O grain-boundary diffusion in bcc W, Σ9 (221)/[1-10] symmetric tilt boundary | RPBE (remark: the same calculation in r2SCAN missed its lab check) | E_seg relative to the most stable bulk W site (negative = bound) -3.27 eV
amorphous In2O3, In atom (with a share of the trapped electrons; neighbours O at 2.09, 2.14, 2.21 and 2.22 Å; nearest metal In at 3.16 Å; 4.34 Å from the defect) at interstitial H (charge -1; as a hydroxyl; nearest metals In at 2.5 Å, In at 2.7 Å, In at 2.8 Å, In at 2.9 Å and In at 2.9 Å) | DFT (r2SCAN) (remark: not checked against measurements; a learned potential made the glass; it may ionize in a larger cell; metals trap two of the electrons, and in HSE06 such forms are almost never as stable as charge +1; includes a lasting rearrangement of the glass; without the cell's charged background, about 0.2 eV higher per unit of positive charge; with the core hole its sign may differ) | initial-state contribution to the In 1s binding energy shift from the average over In atoms in the defect-free film 0.40 eV | initial-state In 1s core-level binding energy shift relative to the same atom in the defect-free structure 0.13 eV
In-Ga-Zn oxide (amorphous, 2:1:1 metal atomic ratio), O atom (of those within 4 Å) whose 1s level changes most at an O vacancy holding one H (charge -1; with two electrons trapped on metals) | HSE06 ΔSCF on r²SCAN geometries (remark: not checked against measurements; a learned potential made the glass; most sites may ionize in a larger cell; some sites aren't minima in HSE06; some sites include a lasting rearrangement of the glass; most sites are probably less stable than at charge +1) | 1σ of the O 1s CLS (N = 34 sites) 0.46 eV
free-standing 2H-WSe2 ML with Co at one W site and an H atom adsorbed beside it | hybrid DFT (HSE06) (remark: such sites, shapes and spins missed their lab check) | dNN(Co–Se), q = -2 2.30 angstrom | QB(Co) at q = -2 0.41 e | dNN(H–Se), q = -2 1.49 angstrom | out-of-plane height of H above the monolayer's outer atomic plane in the -2 charge state 1.17 angstrom | QB(H) at q = -2 -0.13 e
CO adsorbate on NH2-modified α-cristobalite SiO2(101) (NH2: 4.9 nm⁻²), coverage 0.61 per nm², reacted: CH2NO (with NH2 from the surface, on Si) | RPBE-D3//r²SCAN+rVV10 (remark: not checked against measurements; the surface is metastable, as it has a lower form; other products may be lower) | E_ads for reactive adsorption from the gas phase (negative if exothermic) -0.39 eV
a-InGaO (In:Ga = 2:1), O atom (bonded to 4 In; 3.08 Å from the defect) at interstitial H (charge +1; as a hydroxyl; nearest metals In at 2.3 Å, In at 2.5 Å, In at 2.8 Å, In at 2.8 Å and In at 2.8 Å) | DFT (r2SCAN) (remark: not checked against measurements; a learned potential made the glass; without the cell's charged background, about 0.2 eV higher per unit of positive charge; with the core hole its sign may differ) | initial-state contribution to the O 1s binding energy shift from the average over O atoms in the defect-free film -0.11 eV | initial-state O 1s core-level binding energy shift relative to the same atom in the defect-free structure -0.01 eV
NiCl2(10-14), ligand transfer Cl* + Hdmae → dmae* + HCl (dmae = 2-dimethylaminoethoxide), which hands dmae to a top Ni atom (originally bonded to 5 Cl), 1.44 nm² cell | transition-state theory on r²SCAN+rVV10 (remark: this method missed its lab check on barriers; a higher saddle may lie on the way; a lower path may exist; the barrier may be largely the molecule's release from another site) | log10 of the rate constant (s⁻¹) from the adsorbed state at 150 °C -5.9 | log10 of the rate constant (s⁻¹) from the adsorbed state at 250 °C -2.3 | log10 of the rate constant (s⁻¹) from the adsorbed state at 350 °C 0.2
amorphous HfO2 surface carrying 6.7 × 10¹⁴ OH/cm², band of the bend of OH bonded to two Hf (the 2nd highest in wavenumber of 5 such; one mode per cell) at the reacting site before the step O-HfCl3* + H2O → O-HfCl2(OH)* + HCl (earlier: HfCl4 binds at O-H and loses Cl as HCl), A_cell = 1.2 nm² | DFT (PBEsol) (remark: not checked against measurements; one small patch, and a learned potential made the glass) | IIR per cell (E ⊥ surface) 0.3 km/mol
the reaction MoOBr4* → MoOBr3* + Br* on Si-terminated Mo5Si3(110) | rev-vdW-DF2 (remark: this method puts whole depositions too far uphill) | reaction energy E_rxn, non-interacting separate adsorbates -1.24 eV
a-GaZnO (Ga:Zn = 1:2), Zn atom (bonded to 4 O; 2.72 Å from the defect) at interstitial H (charge -1; as H on metal; nearest metals Zn at 1.6 Å, Zn at 1.7 Å, Zn at 2.0 Å, Zn at 2.7 Å and Zn at 3.4 Å) | LAK on r²SCAN geometries (remark: such values missed their lab check; a learned potential made the glass; usually not the lowest form at this charge) | ⁶⁷Zn C_Q -33.5 MHz
Mg/Ge co-doped rocksalt GaN with 12.5% Mg and 12.5% Ge on the cation sites, unstressed, disorder represented by a single Ga36Mg6Ge6N48 quasirandom cell | DFT (LDA) (remark: not checked against measurements) | cell parameter a 4.190 angstrom
(0001)-oriented β-Si3N4 with 6.0 NH2 and 6.0 NH surface species per nm², band of the scissor of CH2 bonded to C and Ru (mixed with the antisymmetric deformation of CH3 bonded to C; 2 modes per cell) at the reacting site after the step Ru(dmbd)(CO)3 → Ru(dmbd)(CO)2* + CO (dmbd = 2,3-dimethylbutadiene), A_cell = 1.5 nm² | DFT (PBEsol) (remark: not checked against measurements; the product may have lower forms) | IIR per cell (E ⊥ surface) 0.3 km/mol